Simulation summary

Cu2SrGeS4 in I-42m by PBEsol → formation energy -0.80 eV atom⁻¹
ZrTa3C2 in C2/m by r2SCAN → formation energy -0.68 eV atom⁻¹
ordered MoPdGe0.5Si0.5 in Pmc2_1 by vdW-DF3-opt1 → formation energy -0.27 eV atom⁻¹
Hf3Co2Ag3 in P-62m by SevenNet-0 (machine-learned potential) → formation energy -0.22 eV atom⁻¹
Mg2CdGeO4 in Cm by r2SCAN → formation energy -1.78 eV atom⁻¹
Co3Ga2Al in I4/mmm, ordering with I4/mmm symmetry, 56% of pairs unlike by SevenNet-0 (machine-learned potential) → formation energy -0.42 eV atom⁻¹
Pd5CuIn4 in P4/mmm by PBEsol → formation energy -0.47 eV atom⁻¹
MnFe2MgN in P4/mmm by MACE-MPA-0 (machine-learned potential) → formation energy -0.15 eV atom⁻¹